We ran DFT-HSE06 on a (0 0 1)-oriented surface of beryllium diphosphide (BeP2) in C2/c (top layer BeP, then 2 P, from the bulk band edges) and found that its E_vac − E_VBM is 5.29 eV. When the (010) surface of Sb4Se3S3 in Pmc21 (ending in S over Sb, Se, Se and Sb) is calculated with r2SCAN+rVV10, the Δz of surface S (positive away from the slab center) is 0.14 angstrom. When the (001) surface of NbRh in P2/m (ending in NbRh over NbRh) is calculated with DFT-r2SCAN, the work function Φ is 4.51 eV. When a (10-10)-oriented surface of silver subfluoride (Ag2F) in P-3m1 (top layer half a plane of F, then Ag) is calculated with DFT-r2SCAN, the γ_surf is 0.74 J/m^2. We ran DFT-r2SCAN on the (10-11) surface of LaF3 in P-3c1 (ending in F over half a plane of F, half a plane of F and La) and found that its γ_surf is 0.80 J/m^2. When Ca2NiRuO6 (2 0 -1) in C2/m (top layer half a plane of O, then half a plane of Ru, half a plane of O and Ca, from the bulk band edges) is calculated with DFT-HSE06, the E_vac − E_VBM is 6.75 eV. We ran r2SCAN+rVV10 with HSE06 band edges on a carbon vacancy in C20H14N2O8 in P-1 (Wyckoff position 2i (0.1, 0.98, 0.46), chemical potentials set by the decomposition products) (remark: further charges may be stable) and found that its defect formation energy at mid-gap is 0.45 eV. When migration of the nitrogen interstitial in bixbyite diindium trioxide (q=+3) is calculated with RPA+ on r2SCAN's orbitals (remark: this method missed its lab check), the 3D migration barrier is 0.93 eV. When the (100) surface of Ca2Pt2Al in C2/c (ending in Ca over Pt) is calculated with DFT-r2SCAN, the scalar surface stress ½ Tr f (positive if tensile) is 1.6 N/m. When interstitial H in BaSnS3 in Pnma is calculated with DFT-HSE06 (remark: further charges may be stable), the (+/0) defect level above the top of the valence band is 1.65 eV and the (+/0) defect level below the bottom of the conduction band is 0.04 eV. When the gallium-phosphorus pair (Ga_Si–P_Si) in α-quartz silicon(IV) oxide in P3221 is calculated with PBE0, the (+/0) defect level above the top of the valence band is 0.86 eV. When the phosphorus-vacancy pair (P_C–V_Si) in 4H-carborundum in P63mc is calculated with DFT-HSE06 (remark: P_C–v_Si(0) can rearrange into a lower defect; P_C–v_Si(-1) can rearrange into a lower defect; P_C–v_Si can rearrange into a lower defect), the (0/-) defect level above the top of the valence band is 1.58 eV and the (0/-) defect level below the bottom of the conduction band is 1.56 eV.